| formula | space group | method | volumetric mass density [g/cm3] | mean nearest-neighbour distance [Å] | a-axis lattice constant [Å] | c-axis length [Å] | ⟨dNN⟩ (Hf site, 6-fold coordination) [Å] |
|---|---|---|---|---|---|---|---|
| SnHfNb2S8 | P3m1 | PBE+D3(BJ) | 5.062 | 2.513 | 3.488 | 23.02 | 2.517 |